Cd1 K2 S4 Sn1 (space group #82); r²SCAN; lattice constant a 7.302 Å; lattice constant c 8.656 Å; density 3.148 g/cm³; mean distance to the nearest neighbour 2.622 Å; mean distance from K to its 4 nearest neighbours 3.205 Å [experiment: Cd1 K2 S4 Sn1 (monoclinic): density 3.209 g/cm³ (calculated from lattice parameters, X-ray)]
rock-salt TiC (space group #225), ε_[001] = +1.5%, uniaxial; MEAM (force field); energy relative to the unstrained cell 3.565 meV/atom; uniaxial stress, positive in tension 6.931 GPa
Ba2 Mg1 O3 (space group #71); PBEsol (remark: doubtful: two programs disagree under PBEsol); volume 17 Å³/atom
half-Heusler LaPtBi (space group #216); HISS+SOC; theoretical band gap 0.0 eV